{"formula": "triclinic C₁₁H₁₄BrNO₂", "sg": "P1̄", "xc": "r²SCAN+rVV10", "formation energy relative to the convex hull [meV atom⁻¹]": 188, "energy of cohesion [eV atom⁻¹]": 4.69, "D_calc [g/cm³]": 1.68}
{"formula": "Ca3CdSe4", "sg": "P4/mmm", "xc": "r²SCAN with spin–orbit coupling", "valence-band spin-splitting energy [meV]": 0.00, "coefficient α of the SOC-induced valence-band spin splitting [eV Å]": 0.00, "conduction-band spin splitting [meV]": 0.00, "CB spin-splitting coefficient α [eV Å]": 0.00}
{"formula": "orthorhombic Ca₃Au", "sg": "Pnma", "xc": "r²SCAN", "colour parameter L*": 86, "CIELAB a* (+ red, − green)": -1, "CIELAB b*": 5, "C*ab": 5}
{"formula": "monoclinic ZnSb₂F₈", "sg": "C2/m", "xc": "r²SCAN+rVV10", "mh* along b [m_0]": 0.88, "hole effective mass at 14° from [101] [m_0]": 5.6, "hole effective mass at 19° from [101̄] [m_0]": 6.0}
{"formula": "monoclinic CoAuSe₂", "sg": "P2₁/m", "xc": "r²SCAN", "mean Bader basin volume V_Bader of Co [Å^3]": 10.2, "mean Bader basin volume V_Bader of Au [Å^3]": 26.6, "mean Bader basin volume V_Bader of Se [Å^3]": 21.1}
{"formula": "NaWF6", "sg": "C2/m", "xc": "r²SCAN+U", "Vzz at the Na nucleus [×10²¹ V/m²]": 0.124, "Na quadrupolar asymmetry parameter ηQ": 0.61, "absolute value of the nuclear quadrupole coupling constant of sodium [MHz]": 0.313, "highest Na NQR frequency [MHz]": 0.166, "Vzz at the W nucleus [×10²¹ V/m²]": -30.1, "W quadrupolar asymmetry parameter ηQ": 0.30}
{"formula": "CsRb2PtO4", "sg": "Immm", "xc": "r²SCAN", "average spin moment ms per Pt site including the moments it induces [Bohr magnetons]": 3}
{"formula": "DyCd2", "sg": "P6/mmm", "xc": "r²SCAN", "C11 [GPa]": 134, "C12 [GPa]": 42.1, "C13 [GPa]": 40.9, "C33 [GPa]": 71.8, "C44 [GPa]": 31.5}
{"formula": "tetragonal HfTi₂PtN", "sg": "P4/mmm", "xc": "r²SCAN", "PDOS(EF) of hafnium 5d orbitals per eV per atom of Hf": 0.34, "PDOS(EF) of titanium 3d orbitals per eV per atom of Ti": 0.89, "PDOS(EF) of platinum 5d orbitals per eV per atom of Pt": 0.21, "PDOS(EF) of nitrogen 2p orbitals per eV per atom of N": 0.033}
{"formula": "hexagonal Ca₃Rh₄Al₁₂", "sg": "P6₃/mmc", "xc": "r²SCAN", "first-neighbor distance r(Rh–Al) [Å]": 2.38, "first-neighbor distance r(Ca–Al) [Å]": 2.96}
{"formula": "monoclinic CuSeO₃", "sg": "P2₁/m", "xc": "r²SCAN+rVV10", "electron effective mass m* [m_0]": 3.50}
{"formula": "Bi3Ga5O12", "sg": "Ia-3d", "xc": "r²SCAN", "mean Bader basin volume V_Bader of Bi [Å^3]": 16.5, "mean Bader basin volume V_Bader of Ga [Å^3]": 8.2, "mean Bader basin volume V_Bader of O [Å^3]": 13.0}